The reaction [C2H3O2]* + HfCp(OMe)3 → OMe* + [C2H3O2]Hf(C5H5)(OMe)2 (HfCp(OMe)3 = (cyclopentadienyl)trimethoxohafnium) at a full inhibitor layer of acetic acid (bound by AcOH + NH2* → C2H3O2* + NH3; 4.3 per nm²), less one molecule per cell, on non-crystalline Si₃N₄ with 4.3 surface NH₂ and 4.3 surface NH per square nanometer (lateral cell area 1.16 nm², under 10 Pa of gas) was studied in transition-state theory on HSE06-D3(BJ)//r²SCAN+rVV10 (remark: not checked against measurements; its edge-sharing tetrahedra may be unusually reactive; one patch of a glass that a learned potential made; the slab has a lower form; with estimated vibrations), where its log10(net TOF / s⁻¹) at 150 °C, without competing reactions equals -16.9, its log10(net TOF / s⁻¹) at 250 °C, without competing reactions equals -14.9 and its log10(net TOF / s⁻¹) at 350 °C, without competing reactions equals -13.6. Within transition-state theory on optB88-vdW//r²SCAN+rVV10, the reaction HfI4 → HfI4* (between the inhibitors) at a full inhibitor layer of pyridine (bound by pyridine → C5H4N* + ½ H2; 4.7 per nm²), less one molecule per cell, on bare (110) face of tungsten (lateral cell area 1.48 nm², under 10 Pa of gas) (remark: not checked against measurements; from a constrained structure, not a true saddle; the inhibitors move aside, over an unknown barrier; the top may be a constrained point on the way into the layer; with estimated vibrations) is found to have a log10(net TOF / s⁻¹) at 150 °C, without competing reactions of 1.1, a log10(net TOF / s⁻¹) at 250 °C, without competing reactions of -1.9 and a log10(net TOF / s⁻¹) at 350 °C, without competing reactions of -3.9. Within transition-state theory on optB88-vdW//r²SCAN+rVV10, the reaction O-H* + Mo(C6H6)2 → O-Mo(C6H6)(C6H6·H)* at a full inhibitor layer of bis(dimethylamino)dimethylsilane (bound by SiMe2(NMe2)2 + H* → SiC4H12N* + C2H7N; 2.1 per nm²), less one molecule per cell, on a-SiO₂ with a surface OH coverage of 4.1 per nm² (lateral cell area 1.45 nm², under 10 Pa of gas) (remark: not checked against measurements; a spectator ligand has slipped on or left its metal; a structure isn't fully relaxed; one patch of a glass that a learned potential made; the product can fall back, so it assumes a further step that takes 1 s; the reference layer relaxed to a lower form; the slab has a lower form; with estimated vibrations) is found to have a log10(net TOF / s⁻¹) at 150 °C, without competing reactions of -10.6, a log10(net TOF / s⁻¹) at 250 °C, without competing reactions of -8.8 and a log10(net TOF / s⁻¹) at 350 °C, without competing reactions of -8.9. Within transition-state theory on ωB97M-V//r²SCAN+rVV10, the reaction O-[C3H9Si]* + MoO2Cl2 → O-MoOCl2(O[C3H9Si])* at a full inhibitor layer of (dimethylamino)trimethylsilane (bound by SiMe3(NMe2) + H* → SiC3H9* + C2H7N; 2.7 per nm²), less one molecule per cell, on a-Al₂O₃ with a surface OH coverage of 7.2 per nm² (lateral cell area 1.11 nm², under 10 Pa of gas) (remark: not checked against measurements; from a constrained structure, not a true saddle; one patch of a glass that a learned potential made; the product can fall back, so it assumes a further step that takes 1 s; the slab has a lower form; with estimated vibrations) is found to have a log10(net TOF / s⁻¹) at 250 °C, without competing reactions of -3.4, a log10(net TOF / s⁻¹) at 400 °C, without competing reactions of -3.4 and a log10(net TOF / s⁻¹) at 550 °C, without competing reactions of -5.2. Within transition-state theory on optB88-vdW//r²SCAN+rVV10, the reaction [C4H7O]* + Hf(NMe2)4 → NMe2* + [C4H7O]Hf(NMe2)3* (Hf(NMe2)4 = tetrakis(dimethylamido)hafnium) at a full inhibitor layer of butanal (bound by butanal → C4H7O* + ½ H2; 3.8 per nm²) on bare Ru(0001) (1.57 nm² cell, gas at 10 Pa) (remark: not checked against measurements; from a constrained structure, not a true saddle; the product can fall back, so it assumes a further step that takes 1 s; with estimated vibrations) is found to have a log10(net TOF / s⁻¹) at 150 °C, without competing reactions of -14.5, a log10(net TOF / s⁻¹) at 250 °C, without competing reactions of -15.6 and a log10(net TOF / s⁻¹) at 350 °C, without competing reactions of -16.3. The reaction Hf(NEtMe)4 → HfC12H32N4(H)* (in which the surface's O-H bond parts, with what it took from the surface in brackets; Hf(NEtMe)4 = tetrakis(ethylmethylamido)hafnium) at a full inhibitor layer of aniline (bound by aniline + OH* → C6H6N* + H2O; 4.2 per nm²) on a-HfO₂ with a surface OH coverage of 6.7 per nm² (lateral cell area 1.19 nm², under 10 Pa of gas) was studied in transition-state theory on ωB97M-V//r²SCAN+rVV10 (remark: not checked against measurements; a product has no bond to the surface, and might desorb; a surface atom is drawn up, over an unknown barrier; an unconfirmed saddle; crowded by its periodic images; one patch of a glass that a learned potential made; the product can fall back, so it assumes a further step that takes 1 s; with estimated vibrations), where its log10(net TOF / s⁻¹) at 150 °C, without competing reactions equals -32.5, its log10(net TOF / s⁻¹) at 250 °C, without competing reactions equals -30.2 and its log10(net TOF / s⁻¹) at 350 °C, without competing reactions equals -28.6. Within transition-state theory on r²SCAN+rVV10, the reaction HfCp(NMe2)3 → C11H22HfN3* + H* (by C-H scission; HfCp(NMe2)3 = (cyclopentadienyl)tris(dimethylamido)hafnium) at a full inhibitor layer of acetic acid (bound by AcOH → C2H3O2* + ½ H2; 6.7 per nm²), less one molecule per cell, on bare (111) face of copper (lateral cell area 1.48 nm², under 10 Pa of gas) (remark: not checked against measurements; a product has no bond to the surface, and might desorb; an unconfirmed saddle; assumes that the H is carried off; with estimated vibrations) is found to have a log10(net TOF / s⁻¹) at 150 °C, without competing reactions of -6.9, a log10(net TOF / s⁻¹) at 250 °C, without competing reactions of -6.1 and a log10(net TOF / s⁻¹) at 350 °C, without competing reactions of -5.5. The reaction MoCp2H2 → C10H11Mo* + H* (by C-H scission; MoCp2H2 = bis(cyclopentadienyl)dihydridomolybdenum) on bare (110) face of molybdenum (lateral cell area 1.12 nm², under 10 Pa of gas) was studied in transition-state theory on optB88-vdW//r²SCAN+rVV10 (remark: r2SCAN+rVV10 missed its lab check on sticking probabilities; assumes that the H is carried off; the adsorbed molecule has a nearly broken bond; with estimated vibrations), where its log10(net TOF / s⁻¹) at 150 °C, without competing reactions equals 4.2, its log10(net TOF / s⁻¹) at 250 °C, without competing reactions equals 4.2, its log10(net TOF / s⁻¹) at 350 °C, without competing reactions equals 4.1 and its log10(net TOF / s⁻¹) at 450 °C, without competing reactions equals 4.1. The reaction butanal → C4H7O* + H* (as an enolate) on a-TiO₂ with a surface OH coverage of 4.1 per nm² (lateral cell area 1.46 nm², under 10 Pa of gas) was studied in transition-state theory on ωB97M-V//r²SCAN+rVV10 (remark: r2SCAN+rVV10 missed its lab check on sticking probabilities; a by-product's leaving isn't counted; one patch of a glass that a learned potential made; the product can fall back, so it assumes a further step that takes 1 s; with estimated vibrations), where its log10(net TOF / s⁻¹) at 150 °C, without competing reactions equals -10.1, its log10(net TOF / s⁻¹) at 250 °C, without competing reactions equals -10.7, its log10(net TOF / s⁻¹) at 350 °C, without competing reactions equals -11.3 and its log10(net TOF / s⁻¹) at 450 °C, without competing reactions equals -11.7. The reaction Mo(PhEt)2 → Mo(PhEt)* + PhEt* (Mo(PhEt)2 = bis(ethylbenzene)molybdenum) at a full inhibitor layer of butanethiol (bound by BuSH → C4H9S* + ½ H2; 5.6 per nm²) on bare TiN(100) (1.78 nm² cell, gas at 10 Pa) was studied in transition-state theory on optB88-vdW//r²SCAN+rVV10 (remark: not checked against measurements; a structure isn't fully relaxed; from a constrained structure, not a true saddle; its electronic state is in doubt; the final products' energy is unknown; the inhibitors move aside, over an unknown barrier; the reference layer relaxed to a lower form; with estimated vibrations), where its log10(net TOF / s⁻¹) at 150 °C, without competing reactions equals -111.0, its log10(net TOF / s⁻¹) at 250 °C, without competing reactions equals -90.1 and its log10(net TOF / s⁻¹) at 350 °C, without competing reactions equals -75.9. The reaction SnCl4 → SnCl3* + Cl* (opening one of the surface's Si-Si bonds) on Si(100)-(2×1) with two Cl per dimer, one on each dimer atom (lateral cell area 1.18 nm², under 10 Pa of gas) was studied in transition-state theory on HSE06-D3(BJ)//r²SCAN+rVV10 (remark: r2SCAN+rVV10 missed its lab check on sticking probabilities; a lower path may exist; its electronic state is in doubt; the product can fall back, so it assumes a further step that takes 1 s), where its log10(net TOF / s⁻¹) at 150 °C, without competing reactions equals -27.4, its log10(net TOF / s⁻¹) at 250 °C, without competing reactions equals -24.5, its log10(net TOF / s⁻¹) at 350 °C, without competing reactions equals -22.6 and its log10(net TOF / s⁻¹) at 450 °C, without competing reactions equals -21.2.